Computed values

the reaction HCOOH* → HCOO* + H* on Ru(0001) precovered with 2.9 CH2CHCH2 per nm², 1.02 nm² cell by RPBE//rev-vdW-DF2 (remark: any barrier to entering the layer is left out) -> energy of the transition state relative to the gas-phase reactant 0.18 eV